When substitutional nitrogen on the oxygen site complexed with substitutional lanthanum on the zirconium site in HfO4Zr in Pc (polar orthorhombic phase, alternating Hf/Zr (001) layers, charge state 0, O site coordinated by 2 Zr (2.04–2.16 Å) and 1 Hf (2.13 Å)) is calculated with r²SCAN, the average Bader charge of 2 O atoms 2.9 Å from the defect center is -1.33 e, the average Bader charge of 2 O atoms 3.1 Å from the defect center is -1.33 e, the average Bader charge of 2 O atoms 3.4 Å from the defect center is -1.34 e, the Bader charge on a single O atom at 3.7 Å from the defect centre is -1.33 e, the Bader charge on a single Zr atom at 3.7 Å from the defect centre is 2.66 e and the Bader charge on a single O atom at 4.5 Å from the defect centre is -1.35 e.
When interstitial hydrogen complexed with substitutional strontium on the hafnium site in baddeleyite-type HfO2 (in the q = -1 charge state) is calculated with r²SCAN, the Bader charge on a single O atom at 3.0 Å from the defect centre is -1.36 e, the Bader charge on a single O atom at 3.1 Å from the defect centre is -1.37 e, the Bader charge on a single Hf atom at 3.1 Å from the defect centre is 2.63 e, the Bader charge on a single O atom at 3.3 Å from the defect centre is -1.32 e, the Bader charge on a single O atom at 3.4 Å from the defect centre is -1.34 e and the average Bader charge of 2 O atoms 3.6 Å from the defect center is -1.32 e.
We ran r2SCAN on r2SCAN+rVV10 geometries on a surface O atom (bonded to Si, and to Si of the adsorbate; 0.4 Å below the adsorbate-free surface's top heavy atom) beside the adsorbed product of the step O-Si(OMe)3* + H2O → O-Si(OH)(OMe)2* + MeOH (earlier: Si(OMe)4 binds at O-H and loses OMe as MeOH) on OH-terminated amorphous SiO2 (4.1 OH nm⁻²) (coverage 0.69 × 10¹⁴ cm⁻²) (remark: one small patch, and a learned potential made the glass; the surface is metastable, as it has a lower form; the product may have lower forms) and found that its atoms-in-molecules (AIM) charge on O in the ground state is -1.62 e and its q_Bader(O) with the core hole (hole charge included) is -0.90 e.
We ran r2SCAN on r2SCAN+rVV10 geometries on a surface O atom (bonded to 2 Sn, and to Hf of the adsorbate; 0.1 Å above the adsorbate-free surface's top heavy atom) beside reacted HfCp(NMe2)3 (split into C9H17HfN2 (on O) and C2H6N (on Sn)) on bare rutile SnO2(110) (coverage 0.78 per nm²) (remark: other products may be lower) and found that its atoms-in-molecules (AIM) charge on O in the ground state is -1.30 e and its q_Bader(O) with the core hole (hole charge included) is -0.81 e.
We ran r2SCAN on r2SCAN+rVV10 geometries on an O atom (in CH3O3S; bonded to S, and to Ti of the surface; one of 2 alike) of reacted MeSO3H (split into CH3O3S (on Ti) and H (on O)) on hydroxylated anatase TiO2 (001) facet with 4.7 singly coordinated OH groups per nm² (coverage 0.78 × 10¹⁴ cm⁻²) (remark: the real surface's full reconstruction is left out; other products may be lower) and found that its atoms-in-molecules (AIM) charge on O in the ground state is -1.35 e, its q_Bader(O) with the core hole (hole charge included) is -0.77 e, its increase in the adsorbate's Bader electron population with the core hole (an overestimate of the charge transfer) is 0.19 and its full span of initial-state O 1s XPS shifts within the set of like atoms (highest − lowest) is 0.16 eV.
We ran r²SCAN on substitutional oxygen on the phosphorus site complexed with substitutional magnesium on the gallium site in zinc-blende GaP in F-43m (charge 0, atom: O with 1 Mg at 2.10 Å and 3 Ga at 2.13 to 2.14 Å, part of the defect) and found that its QTAIM atomic charge of O in the ground state is -1.29 e.
When an O atom (in C2H3O2; bonded to C; accepting an H bond from N) of reacted acetic acid (split into C2H3O2 (on Si) and H (on N)) on amorphous Si3N4 with surface densities of 4.3 F per nm² and 4.3 NH per nm² (coverage 0.86 × 10¹⁴ cm⁻²) is calculated with r2SCAN on r2SCAN+rVV10 geometries (remark: one small patch, and a learned potential made the glass; the surface is metastable, as it has a lower form; other products may be lower), the atoms-in-molecules (AIM) charge on O in the ground state is -1.23 e, the q_Bader(O) with the core hole (hole charge included) is -0.69 e and the increase in the adsorbate's Bader electron population with the core hole (an overestimate of the charge transfer) is 0.16.
We ran r²SCAN on an excess oxygen atom in a-ZrB2 (single supercell, lowest-energy position, d(Zr) = 2.07, 2.08, 2.08, 2.10 Å) (remark: a learned potential made the glass) and found that its Bader charge on O is -1.35 e, its approximate V̄_O per atom is 6.7 Å³ and its max. host atom displacement (B moves most) is 0.39 Å.
We ran r2SCAN on r2SCAN+rVV10 geometries on an O atom (in C2H5O; bonded to C, and to Si of the surface) of reacted Si(OEt)4 (split into C6H15FO3Si (with F from the slab, with no bond to the surface) and C2H5O (on Si)) on F–Si(100)(2×1) with one Si–F bond per dimer atom (coverage 0.85 × 10¹⁴ cm⁻²) (remark: other products may be lower) and found that its atoms-in-molecules (AIM) charge on O in the ground state is -1.39 e, its q_Bader(O) with the core hole (hole charge included) is -0.82 e and its increase in the adsorbate's Bader electron population with the core hole (an overestimate of the charge transfer) is 0.21.
When a surface O atom (bonded to Mo of the adsorbate; 4.5 Å above the adsorbate-free surface's top heavy atom) beside reacted MoF6 (split into F5MoO (with O from the slab, on Zn) and F (on Zn)) on bare w-ZnO(10-10) (coverage 0.75 × 10¹⁴ cm⁻²) is calculated with r2SCAN on r2SCAN+rVV10 geometries (remark: other products may be lower; less sure, as electrons probably drifted into a level that the hole pulls down), the q_Bader(O) with the core hole (hole charge included) is -0.44 e.
We ran r²SCAN on substitutional tin on the gallium site complexed with substitutional carbon on the oxygen site in monoclinic Ga2O3 (charge state -1, O site with 4 Ga neighbours at 1.87–2.07 Å and Ga site with 6 O neighbours at 1.94–2.07 Å) and found that its Bader charge on a single O atom at 2.2 Å from the defect centre is -1.31 e, its Bader charge on a single Ga atom at 2.3 Å from the defect centre is 1.82 e, its Bader charge on a single O atom at 2.3 Å from the defect centre is -1.33 e, its Bader charge on a single Ga atom at 2.4 Å from the defect centre is 1.77 e, its Bader charge on a single O atom at 2.4 Å from the defect centre is -1.31 e and its Bader charge on a single Ga atom at 2.5 Å from the defect centre is 1.68 e.
We ran r2SCAN on r2SCAN+rVV10 geometries on a surface O atom (bonded to 2 La, and to Si of the adsorbate; accepting an H bond from O; level with the adsorbate-free surface's top heavy atom) beside the adsorbed product of the step O-H* + SiH3(NiPr2) → O-SiH3* + HNiPr2 on hydroxylated hexagonal La2O3(0001), with 10.0 OH per nm² (coverage 0.83 per nm²) (remark: one of several forms of this termination; the surface is metastable, as it has a lower form; the product may have lower forms) and found that its atoms-in-molecules (AIM) charge on O in the ground state is -1.56 e.
When substitutional lithium on the magnesium site complexed with substitutional boron on the magnesium site in B1 MgO (in the q = 0 charge state) is calculated with r²SCAN, the average Bader charge of 2 O atoms 1.4 Å from the defect center is -1.66 e, the Bader charge on a single O atom at 2.2 Å from the defect centre is -1.65 e, the Bader charge on a single O atom at 2.4 Å from the defect centre is -1.67 e, the average Bader charge of 2 Mg atoms 2.5 Å from the defect center is 1.66 e, the Bader charge on a single O atom at 2.6 Å from the defect centre is -1.66 e and the average Bader charge of 2 O atoms 2.9 Å from the defect center is -1.66 e.
When an added O atom (bonded to 5 W at 1.93 to 2.31 Å; 2.5 Å into the electrode from the electrode's outer plane) at interstitial O (2.5 Å into the electrode from the electrode's outer plane) in a stack of monoclinic HfO2(010) film contacted on both sides by W(110) is calculated with r²SCAN (remark: one small model of the interface), the oxygen net charge from Bader partitioning of the ground-state density is -1.32 e.
We ran r2SCAN on r2SCAN+rVV10 geometries on an O atom (bonded to C; O-C 1.14 Å; one of 2 alike) of intact adsorbed W(CO)6 on bare GaN(10-10) (coverage 1.01 per nm²) (remark: at best metastable, as a reacted form is lower; less sure, as electrons probably drifted into a level that the hole pulls down) and found that its q_Bader(O) with the core hole (hole charge included) is -0.67 e and its increase in the adsorbate's Bader electron population with the core hole (an overestimate of the charge transfer) is 0.30.
When substitutional zinc on the indium site complexed with substitutional aluminum on the indium site in bixbyite In2O3 (net charge -1, on 6-fold In (In–O distance 2.18 Å) and 6-fold In (In–O distances 2.13 to 2.23 Å) sites) is calculated with r²SCAN, the Bader charge on a single O atom at 1.3 Å from the defect centre is -1.39 e, the Bader charge on a single O atom at 1.4 Å from the defect centre is -1.39 e, the Bader charge on a single O atom at 2.5 Å from the defect centre is -1.38 e, the Bader charge of one O atom 2.7 Å from the defect center (lower value of the 2 types at that distance) is -1.38 e, the Bader charge of one O atom 2.7 Å from the defect center (higher value of the 2 types at that distance) is -1.28 e and the Bader charge on a single O atom at 2.8 Å from the defect centre is -1.28 e.
We ran r²SCAN on Ti on Hf's site next to Y on Hf's site in HfSiO4 in I41/amd (charge -1) and found that its Bader charge on a single O atom at 1.2 Å from the defect centre is -1.45 e, its Bader charge on a single O atom at 1.3 Å from the defect centre is -1.44 e, its average Bader charge of 2 O atoms 2.6 Å from the defect center is -1.44 e, its average Bader charge of 2 O atoms 2.8 Å from the defect center is -1.50 e, its Bader charge on a single O atom at 3.1 Å from the defect centre is -1.50 e and its Bader charge on a single O atom at 3.2 Å from the defect centre is -1.45 e.
When an O atom (in C2CoNO3; bonded to C; O-C 1.14 Å) of reacted Co(CO)3(NO) (split into C2CoNO3 (on Ir) and CO (on Ir)) on bare Ir(111) (coverage 0.98 per nm²) is calculated with r2SCAN on r2SCAN+rVV10 geometries (remark: other products may be lower), the atoms-in-molecules (AIM) charge on O in the ground state is -1.10 e.
When an extra O atom in amorphous WN (in one cell, at the most stable site, with nearby atoms W 2.05, W 2.05, W 2.15, W 2.21 Å away) is calculated with r²SCAN (remark: a learned potential made the glass), the Bader charge on O is -1.18 e, the approximate V̄_O per atom is 3.3 Å³ and the max. host atom displacement (W moves most) is 0.17 Å.
We ran r2SCAN on r2SCAN+rVV10 geometries on a surface O atom (bonded to Ga and In, and to Ta of the adsorbate; 0.4 Å below the adsorbate-free surface's top heavy atom) beside the adsorbed product of the step O-Ta(NtBu)(NEt2)2* + H2O → O-Ta(NtBu)(NEt2)(OH)* + HNEt2 (earlier: Ta(NtBu)(NEt2)3 binds at O-H and loses NEt2 as HNEt2) on OH-terminated amorphous InGaZnO4 (6.9 OH nm⁻²) (coverage 0.86 × 10¹⁴ cm⁻²) (remark: one small patch, and a learned potential made the glass; the surface is metastable, as it has a lower form; the product may have lower forms) and found that its atoms-in-molecules (AIM) charge on O in the ground state is -1.25 e and its q_Bader(O) with the core hole (hole charge included) is -0.78 e.
We ran r²SCAN on Hf on Al's site next to a vacancy of La in rhombohedral LaAlO3 in R-3c (charge -2, atom: O with 1 Al at 1.81 Å, 1 Hf at 1.97 Å and 3 La at 2.71 to 2.78 Å, 2.0 Å from the defect) and found that its QTAIM atomic charge of O in the ground state is -1.43 e and its shift in the QTAIM atomic charge of O from its value in the defect-free crystal is 0.12 e.
We ran r2SCAN on r2SCAN+rVV10 geometries on an O atom (bonded to C and Hf, and to Mo of the surface) of intact adsorbed Hf(MeCp)2Me(OMe) on bare Mo(110) surface (coverage 0.65 × 10¹⁴ cm⁻²) (remark: partly dissociated, with a bond stretched by over 18%; at best metastable, as a reacted form is lower) and found that its atoms-in-molecules (AIM) charge on O in the ground state is -1.23 e, its q_Bader(O) with the core hole (hole charge included) is -0.76 e and its increase in the adsorbate's Bader electron population with the core hole (an overestimate of the charge transfer) is 0.60.
When an oxygen divacancy in hexagonal GeO2 (in the q = 0 charge state) is calculated with r²SCAN (remark: the vacancy's electrons may be shared out unevenly), the Bader charge on a single O atom at 1.8 Å from the defect centre is -1.25 e, the Bader charge on a single Ge atom at 1.9 Å from the defect centre is 1.91 e, the Bader charge on a single Ge atom at 2.1 Å from the defect centre is 1.89 e, the Bader charge on a single Ge atom at 2.2 Å from the defect centre is 1.91 e, the average Bader charge of 2 O atoms 2.5 Å from the defect center is -1.26 e and the Bader charge on a single Ge atom at 3.0 Å from the defect centre is 1.89 e.
When an O atom (in C7H12NOZr; bonded to H and Zr; accepting an H bond from O) of the adsorbed product of the step O-Zr(C5H5)(NMe2)2* + H2O → O-Zr(C5H5)(NMe2)(OH)* + HNMe2 (earlier: ZrCp(NMe2)3 binds at O-H and loses NMe2 as HNMe2) on amorphous Ta2O5 with 4.7 OH per nm² (coverage 0.79 per nm²) is calculated with r2SCAN on r2SCAN+rVV10 geometries (remark: one small patch, and a learned potential made the glass; the surface is metastable, as it has a lower form; the product may have lower forms), the atoms-in-molecules (AIM) charge on O in the ground state is -1.29 e, the q_Bader(O) with the core hole (hole charge included) is -0.78 e and the increase in the adsorbate's Bader electron population with the core hole (an overestimate of the charge transfer) is 0.14.